DFT results

According to DFT-PBEsol, NaRhSe2 (R-3m) has a frequency of the lowest Γ-point optical mode (negative values denote imaginary frequencies) of 113.0 1/cm. According to DFT-PBEsol, Co5B2 (No. 65) has a frequency of the lowest Γ-point optical mode (negative values denote imaginary frequencies) of 133.9 1/cm. According to DFT-r2SCAN, InRu2Pa (No. 225) (+1.6% (001) biaxial strain) has a frequency of the lowest Γ-point optical mode (negative values denote imaginary frequencies) of 99.96 1/cm. At the DFT-PBEsol level, Cr9W4 (No. 166) shows a frequency of the lowest Γ-point optical mode (negative values denote imaginary frequencies) of 77.90 1/cm. At the SevenNet-l3i5 (machine-learned potential) level, Ga2CuIr2CrTi2 (No. 115) shows a frequency of the lowest Γ-point optical mode (negative values denote imaginary frequencies) of 55.80 1/cm. At the DFT-PBEsol level, HgMgS2 (No. 26) shows a frequency of the lowest Γ-point optical mode (negative values denote imaginary frequencies) of 24.72 1/cm. According to rVV10, AlGaS2 (Cm) has a frequency of the lowest Γ-point optical mode (negative values denote imaginary frequencies) of 75.23 1/cm. At the MACE-MPA-0 (machine-learned potential) level, Zn2CdMgTe4 (No. 119) shows a frequency of the lowest Γ-point optical mode (negative values denote imaginary frequencies) of -54.38 1/cm. At the MACE-MPA-0 (machine-learned potential) level, PtFe2V3 (No. 156) shows a frequency of the lowest Γ-point optical mode (negative values denote imaginary frequencies) of -25.52 1/cm. According to PET-OMat-S (machine-learned potential), Ni2In2Co (No. 107) has a frequency of the lowest Γ-point optical mode (negative values denote imaginary frequencies) of 96.28 1/cm. At the DFT-PBEsol level, ZnCdMg2O4 (No. 156) (+2.4% (0001) biaxial strain) shows a frequency of the lowest Γ-point optical mode (negative values denote imaginary frequencies) of 55.15 1/cm. According to AM05+U, ZnLiBN2 (No. 119) has a frequency of the lowest Γ-point optical mode (negative values denote imaginary frequencies) of 212.9 1/cm, a mean electronic dielectric constant ε_∞ of 3.659, a directionally averaged long-wavelength refractive index of 1.913 and a birefringence Δn (n_e − n_o) of 0.299.